Computed values

| Compound | Space group | Method | Result |
|---|---|---|---|
| Ag3Mn2Cl8 | C2/m | r²SCAN+U+rVV10 | mean Bader atomic volume of silver 18.1 Å³; mean Bader atomic volume of manganese 11.2 Å³; mean Bader atomic volume of chlorine 27.2 Å³ |
| Na2ZnSnO4 | P2/m, No. 10 | DFT-r2SCAN | mean Bader atomic volume of sodium 7.8 Å³; mean Bader atomic volume of zinc 9.2 Å³; mean Bader atomic volume of tin 10.1 Å³; mean Bader atomic volume of oxygen 14.1 Å³ |
| Y2AuGa8 | P4/mmm, No. 123 | DFT-r2SCAN | mean Bader atomic volume of yttrium 15.3 Å³; mean Bader atomic volume of gold 23.4 Å³; mean Bader atomic volume of gallium 19.6 Å³ |
| Ca2TiIrO6 | P21/c, No. 14 | DFT-r2SCAN | mean Bader atomic volume of calcium 11.2 Å³; mean Bader atomic volume of titanium 6.8 Å³; mean Bader atomic volume of iridium 11.8 Å³; mean Bader atomic volume of oxygen 12.0 Å³ |
| Ca3IrGe3 | Cmcm | DFT-r2SCAN | mean Bader atomic volume of calcium 14.3 Å³; mean Bader atomic volume of iridium 29.7 Å³; mean Bader atomic volume of germanium 26.7 Å³ |
| C13H20Cl2N2Ru | Cc | r²SCAN+rVV10 | mean Bader atomic volume of nitrogen 13.0 Å³; mean Bader atomic volume of hydrogen 6.1 Å³; mean Bader atomic volume of ruthenium 12.6 Å³; mean Bader atomic volume of carbon 9.6 Å³; mean Bader atomic volume of chlorine 28.5 Å³ |
| C16H15FN2O4 | P-1 | r²SCAN+rVV10 | mean Bader atomic volume of carbon 8.9 Å³; mean Bader atomic volume of hydrogen 5.9 Å³; mean Bader atomic volume of oxygen 16.2 Å³; mean Bader atomic volume of nitrogen 20.2 Å³; mean Bader atomic volume of fluorine 15.8 Å³ |
| YPSe | Pnma | DFT-r2SCAN | mean Bader atomic volume of yttrium 14.6 Å³; mean Bader atomic volume of phosphorus 22.1 Å³; mean Bader atomic volume of selenium 28.4 Å³ |